Simulation summary

- ZnSc2SnN4 (I-4): TM (remark: doubtful) orientationally averaged effective hole mass (harmonic average) 2.206 m₀
- rhombohedral Pb4S4SeSn (R3m): r2SCAN meta-GGA (remark: doubtful) orientationally averaged effective hole mass (harmonic average) 0.124 m₀
- monoclinic N3WY (Pm): DFT-LDA orientationally averaged effective hole mass (harmonic average) 0.477 m₀
- hexagonal GeMgS2 (P63mc): r²SCAN+rVV10+SOC orientationally averaged effective hole mass (harmonic average) 0.866 m₀
- monoclinic BaO12SrTa4 (P2/m): r2SCAN meta-GGA orientationally averaged effective hole mass (harmonic average) 1.764 m₀, maximum phonon frequency at Γ (simulation cell) 848.0 cm⁻¹
- monoclinic AgGaMgSe3 (Cm): DFT (PBEsol) (remark: doubtful: the gap is so narrow that the bands may be inverted) orientationally averaged effective hole mass (harmonic average) 0.764 m₀
- monoclinic Cs2I2OS5 (Cm): r2SCAN meta-GGA orientationally averaged effective hole mass (harmonic average) 1.401 m₀, maximum phonon frequency at Γ (simulation cell) 724.2 cm⁻¹, E_mix (ref. CsIO3 and CsIS3, both R3m) 30.54 meV/atom
- rhombohedral B2InLuO6 (R-3): r2SCAN meta-GGA orientationally averaged effective hole mass (harmonic average) 1.520 m₀
- tetragonal C2CuK (P4/mmm): vdW-DF3-opt2 orientationally averaged effective hole mass (harmonic average) 1.008 m₀
- tetragonal KP2Ta (I-42d): r2SCAN meta-GGA orientationally averaged effective hole mass (harmonic average) 0.613 m₀
- tetragonal HgRb2Se2 (I4/mmm): DFT (PBEsol) orientationally averaged effective hole mass (harmonic average) 1.009 m₀, polycrystalline shear modulus in the Voigt-Reuss-Hill approximation 3.83 GPa, Young's modulus (Voigt–Reuss–Hill average) 10.49 GPa, second-order elastic constant C11 22.39 GPa, second-order elastic constant C12 12.43 GPa
- rhombohedral CdILiSe (R3m): DFT (PBEsol) orientationally averaged effective hole mass (harmonic average) 0.312 m₀, polycrystalline shear modulus in the Voigt-Reuss-Hill approximation 9.49 GPa, Young's modulus (Voigt–Reuss–Hill average) 25.76 GPa, second-order elastic constant C11 52.57 GPa, second-order elastic constant C12 27.14 GPa
- rhombohedral HgMg4Se2Te3 (R3m): mBEEF orientationally averaged effective hole mass (harmonic average) 0.270 m₀
- trigonal CaMg2P2 (P-3m1): r2SCAN meta-GGA orientationally averaged effective hole mass (harmonic average) 0.376 m₀, polycrystalline shear modulus in the Voigt-Reuss-Hill approximation 46.27 GPa, Young's modulus (Voigt–Reuss–Hill average) 111.2 GPa, second-order elastic constant C11 128.2 GPa, second-order elastic constant C12 40.37 GPa
- vacancy-ordered double perovskite Br6Cs2Zr (Fm-3m): r²SCAN+rVV10 (remark: doubtful) orientationally averaged effective hole mass (harmonic average) 1.228 m₀
- rhombohedral Al3AsIn2P4 (R3m): r2SCAN meta-GGA orientationally averaged effective hole mass (harmonic average) 0.296 m₀
- orthorhombic BeS2Te2Zn3 (Amm2): r2SCAN meta-GGA orientationally averaged effective hole mass (harmonic average) 0.338 m₀, maximum phonon frequency at Γ (simulation cell) 450.0 cm⁻¹
- NaLi3H4Se4 (C2): TASK orientationally averaged effective hole mass (harmonic average) 1.280 m₀
- scheelite-type AsO4Y (I41/a): mBJ orientationally averaged effective hole mass (harmonic average) 2.328 m₀
- CdAlSiN3 (P21): r2SCAN meta-GGA orientationally averaged effective hole mass (harmonic average) 1.125 m₀
- monoclinic CsInTe2 (C2): DFT (PBEsol) orientationally averaged effective hole mass (harmonic average) 0.406 m₀, polycrystalline shear modulus in the Voigt-Reuss-Hill approximation 3.85 GPa, Young's modulus (Voigt–Reuss–Hill average) 10.19 GPa, polycrystalline Poisson's ratio ν (Hill average) 0.323, longitudinal acoustic velocity (polycrystalline average) 1.865 km s⁻¹
- hexagonal BaHMgP (P63mc): r2SCAN meta-GGA orientationally averaged effective hole mass (harmonic average) 0.674 m₀
- LuZn2SbSO5 (P1): r²SCAN+D3(BJ) orientationally averaged effective hole mass (harmonic average) 1.161 m₀
- monoclinic Cd2S2Se3TeZn4 (C2): r2SCAN meta-GGA orientationally averaged effective hole mass (harmonic average) 0.300 m₀
- rhombohedral AlGaN2 (R3m): DFT (PBEsol) orientationally averaged effective hole mass (harmonic average) 0.554 m₀, polycrystalline shear modulus in the Voigt-Reuss-Hill approximation 112.3 GPa, Young's modulus (Voigt–Reuss–Hill average) 282.6 GPa, second-order elastic constant C11 381.9 GPa, second-order elastic constant C12 119.2 GPa
- trigonal As2F2O6Ti (P-3): MS1 (remark: doubtful) orientationally averaged effective hole mass (harmonic average) 4.075 m₀
- monoclinic HfHg3N6Ti2 (C2/m): mBEEF orientationally averaged effective hole mass (harmonic average) 0.456 m₀
- trigonal Ca2Se3Sr (P-3m1): r2SCAN meta-GGA orientationally averaged effective hole mass (harmonic average) 0.441 m₀, polycrystalline shear modulus in the Voigt-Reuss-Hill approximation 33.52 GPa, Young's modulus (Voigt–Reuss–Hill average) 82.02 GPa, second-order elastic constant C11 91.26 GPa, second-order elastic constant C12 25.24 GPa
- orthorhombic BaIS (Immm): PBEsol+D3 orientationally averaged effective hole mass (harmonic average) 3.014 m₀
- rhombohedral HfLa2MgO6 (R3): r2SCAN meta-GGA (remark: doubtful) orientationally averaged effective hole mass (harmonic average) 1.101 m₀
- orthorhombic CdHgMg2SSe3 (Amm2): r2SCAN meta-GGA orientationally averaged effective hole mass (harmonic average) 0.381 m₀, maximum phonon frequency at Γ (simulation cell) 325.2 cm⁻¹, E_mix (ref. Cd3HgSSe3 and Mg3HgSSe3, both Amm2) -1.527 meV/atom
- rhombohedral CdF6Si (R-3): SG4 orientationally averaged effective hole mass (harmonic average) 3.036 m₀, polycrystalline shear modulus in the Voigt-Reuss-Hill approximation 20.83 GPa, Young's modulus (Voigt–Reuss–Hill average) 46.39 GPa, second-order elastic constant C11 42.87 GPa, second-order elastic constant C12 -8.00 GPa